Simulation summary

formula; symmetry; system; functional; remark; K_0 [GPa]
Zn4SSe2Te; Pm; -; PET-OMat-S+D3(BJ) (machine-learned potential); -; 61
TaMoS4; P-6m2, No. 187; -; DFT-LDA; -; 68
MoWS6; P4mm, No. 99; -; PET-MAD-S 1.6 (machine-learned potential); doubtful: it relaxed to a cell whose proportions differ from the given one's by over 8%; 45
Li2Ga2SiGe3O12; P1; -; MACE-MPA-0 (machine-learned potential); -; 99
Sn3Ge2Pb; Imm2, No. 44; -; PET-OMat-S (machine-learned potential); -; 37
CsRbCl2; P4/mmm, No. 123; -; DFT (PBEsol); -; 19
HfMoCo4; F-43m, No. 216; -; SevenNet-l3i5 (machine-learned potential); -; 231
Mg2PBr; R3m; on the lattice of Mg2PI; PET-OMat-S+D3(BJ) (machine-learned potential); -; 12